C$_3$Ta$_4$Zr (space group P6$_3$/mmc) by MACE-MPA-0 (machine-learned potential) -> bulk modulus B 244 GPa
Ti4N3 (space group Cmmm), neutral Ti vacancy (4-fold site), 28-atom cell, N-rich by DFT (r2SCAN) -> E$_f$ -0.05 eV
Al$_3$Ni (space group Pmmm), Ge$_\text{Al}$ (next to 10 Al and 2 Ni), sublattice concentration 1/24 by LAK (remark: doubtful: it includes the strain energy of another functional's geometry) -> substitutional energy 0.83 eV
Mo$_4$Si$_{10}$V (space group I4/mmm), As$_\text{Si}$ (site 1 of 5), dopant: As, 5% by DFT (PBEsol) -> electronic DOS in a window of about ±0.4 eV centered on the Fermi energy 0.187 states/eV per atom
Fe (space group Fm-3m), (111) surface, 5.9-Å-thick slab by hybrid DFT (HSE06) (remark: doubtful: the run may have ended in a false, metastable or unconverged electronic or spin state) -> E$_{vac}$ − E$_F$ 5.02 eV; vs observed: Fe (Im-3m): work function 4.3 eV (single crystal, (111) face)
MgY$_2$ (space group Cmcm), (001) surface, 13.5-Å-thick slab by SG4 -> E$_{vac}$ − E$_F$ 3.38 eV
AsBaPt$_2$Sb (space group P2$_1$/m), (010) surface, 4.6-Å-thick slab by DFT (PBEsol) -> E$_{surf}$ 0.70 J/m2
ZrGa2-type Al$_2$Ti, As$_\text{Al}$ (site 3 of 3), sublattice concentration 1/24 by DFT (r2SCAN) -> electronic DOS in a window of about ±0.4 eV centered on the Fermi energy 0.435 states/eV per atom
AlAsGaSb (space group P3m1), Ge$_\text{Sb}$ (next to 4 Ga), sublattice concentration 1/9 by MACE-MPA-0 (machine-learned potential) -> substitutional energy 0.30 eV
Mn$_2$NiPt$_6$ (space group Fmmm), (001) surface, 11.6-Å-thick slab by SOGGA (remark: not the ground state) -> net magnetic moment μ 0.93 Bohr magnetons per atom
Co$_2$FePt (space group P4mm), (110) surface, 7.4-Å-thick slab by hybrid DFT (HSE06) -> computed VBM–CBM gap 0.00 eV
PtNi2Cu5 (space group I4/mmm) by hybrid DFT (HSE06) (remark: doubtful: it includes the strain energy of another functional's geometry) -> heat of formation 0.01 eV per atom